Computed values

We ran PW91 on Ta$_2$Si$_3$C$_5$ (Cm, No. 8) (remark: doubtful) and found that its density of states N(E) averaged over approximately E$_F$ ± 0.4 eV is 0.226 states/eV per atom. When Al substituting for Si in Cr3Si (Pm-3n) (1 in 8) is calculated with GGA-PBEsol, the density of states N(E) averaged over approximately E$_F$ ± 0.4 eV is 0.672 states/eV per atom. When SiC (Cm, No. 8) is calculated with PBEsol+D3(BJ), the density of states N(E) averaged over approximately E$_F$ ± 0.4 eV is 0.134 states/eV per atom. We ran DFT-LDA on an isolated sheet of ordered TaPtS$_3$Te$_{0.5}$Se$_{0.5}$ and found that its density of states N(E) averaged over approximately E$_F$ ± 0.4 eV is 0.428 states/eV per atom. When an Al substitutional on Ge in WGeSi (I4mm, No. 107) (doped with 11.1% aluminum) is calculated with r²SCAN (remark: doubtful: the average over energy may be far from the value at the Fermi level itself, and can even change the other way), the density of states N(E) averaged over approximately E$_F$ ± 0.4 eV is 0.175 states/eV per atom. When MoSnSSe$_3$ (Cm, No. 8) is calculated with PBE+D3(BJ), the density of states N(E) averaged over approximately E$_F$ ± 0.4 eV is 0.434 states/eV per atom. We ran r²SCAN on a vanadium substitutional on Ti in TiLi$_5$NAs$_2$ (P4/mmm, No. 123) (1/4 substitution) and found that its density of states N(E) averaged over approximately E$_F$ ± 0.4 eV is 0.134 states/eV per atom, its spin polarisation near the Fermi level is 21.21 %, its net spin magnetisation per cell is 1.276 Bohr magnetons and its highest spin moment of any atom is 0.869 Bohr magnetons. We ran GGA-PBEsol on ordered Si$_{0.5}$Ge$_{0.1}$Sn$_{0.4}$ (R3m, No. 160) and found that its density of states N(E) averaged over approximately E$_F$ ± 0.4 eV is 0.059 states/eV per atom. We ran DFT-LDA on PdPtSi$_2$ (Pmc2$_1$, No. 26) (biaxially strained by +2.4% in the ordered crystal's own (010) plane) and found that its density of states N(E) averaged over approximately E$_F$ ± 0.4 eV is 0.235 states/eV per atom. We ran WC on a Bi substitutional on Zr (site 1 of 2) in ordered Hf$_{0.25}$Zr$_{0.75}$N (Pmmm, No. 47) (doped with 16.7% bismuth) and found that its density of states N(E) averaged over approximately E$_F$ ± 0.4 eV is 0.312 states/eV per atom. When a neutral La monovacancy in AlLaLi$_2$ (Fm$\bar{3}$m, No. 225) (simulation box of 32 atoms) is calculated with GGA-PBE, the density of states N(E) averaged over approximately E$_F$ ± 0.4 eV is 0.560 states/eV per atom. We ran r²SCAN on Co$_3$SrBa$_2$O$_6$ (C2, No. 5) and found that its density of states N(E) averaged over approximately E$_F$ ± 0.4 eV is 0.307 states/eV per atom, its spin polarisation near the Fermi level is -98.50 % and its highest spin moment of any atom is 2.301 Bohr magnetons. When ZrNb3C2N2 (P3m1) is calculated with r²SCAN, the density of states N(E) averaged over approximately E$_F$ ± 0.4 eV is 0.349 states/eV per atom. We ran DFT-LDA on neutral antisite Se on the Te sublattice (next to 3 Mo) in MoTiSe$_2$Te$_2$ (P3m1, No. 156) (simulation box of 24 atoms) and found that its density of states N(E) averaged over approximately E$_F$ ± 0.4 eV is 0.414 states/eV per atom. We ran r²SCAN on a neutral Cu-on-Al antisite in TiCu6Al (Pmm2) (32-atom cell) and found that its density of states N(E) averaged over approximately E$_F$ ± 0.4 eV is 0.451 states/eV per atom. We ran GGA-PBE on Ag$_3$Li (I4/mmm, No. 139) and found that its density of states N(E) averaged over approximately E$_F$ ± 0.4 eV is 0.286 states/eV per atom.